Simulation summary

| formula | system | theory | remark | result |
|---|---|---|---|---|
| a-HfO2 with an OH site density of 6.7 sites/nm² | inhibitor layer of (3-aminopropyl)triethoxysilane (bound by APTES + H* → SiC7H18NO2* + C2H6O), 1.19 nm² cell | HSE06-D3(BJ)//r2SCAN+rVV10 | r2SCAN+rVV10 missed its lab check on layers' densities and losses; one patch of a glass that a learned potential made | coverage at saturation, defined by site exhaustion or by further molecules gaining over 1.1 eV less than the first 1.7 molecules per nm² |
| bare TiN(100) | inhibitor layer of 1-hexene (bound by BuCHCH2 → C6H11* + ½ H2), 1.78 nm² cell | r2SCAN+rVV10 | this method missed its lab check on layers' densities and losses; its electronic state is in doubt; the full layer is unfavourable at 200 °C and 100 Pa; this layer may not form | coverage at saturation, defined by site exhaustion or by further molecules gaining over 0.5 eV less than the first 3.4 molecules per nm² |